Simulation summary

| Crystal | Symmetry | Theory | Result |
|---|---|---|---|
| Lu2Ni14Si3 | R-3m | r²SCAN | ρ_calc 9.20 g/cm³; formation energy ΔE_cp relative to the most competing phases -15 meV/atom; atomisation energy per atom 5.11 eV atom⁻¹; total DOS at the Fermi energy 0.75 per eV per atom |
| Cs2Al2As2O7 | Imm2 | r2SCAN+rVV10 | net magnetic moment μ 0.0 μ_B/atom |
| Rb2OsTaO6 | Fm-3m | r²SCAN | magnitude of the spin polarization at the Fermi level 0.0 % |
| orthorhombic BaVS3 | Cmc2_1 | r2SCAN+rVV10 | formation enthalpy -1.7 eV atom⁻¹ |